Simulation summary

Task: estimate the PBEsol result for LaRu2GeP in I4mm (+2% biaxial strain in the (001) plane).
Answer: density of states within about 0.2 eV of the Fermi energy 0.419 states/eV per atom, ΔE vs. the undeformed cell 12.99 meV/atom and direction-averaged in-plane stress σ_ip (positive for tension) 6.034 GPa

Task: estimate the PBEsol result for BaNi3Zn2 in P6/mmm.
Answer: in-plane ρ_0 × λ (⊥ c) 25.77 10⁻¹⁶ Ω m², ρλ figure of merit for c-axis transport 7.991 10⁻¹⁶ Ω m², Poisson's ratio ν_H in the Hill approximation 0.289, polycrystalline P-wave velocity 4.614 km s⁻¹, transverse wave speed c_T in a polycrystalline solid 2.511 km s⁻¹ and Debye temperature from elastic wave velocities 332.9 K

Task: estimate the HSE06 result for Cd2SiGeP2Bi2 in C2.
Answer: formation energy from the elements 0.05 eV atom⁻¹

Task: estimate the SG4 result for Cd2Zn2S3Te in R3m (-2% biaxial strain in the (0001) plane).
Answer: volume per atom 23.3 Å³ per atom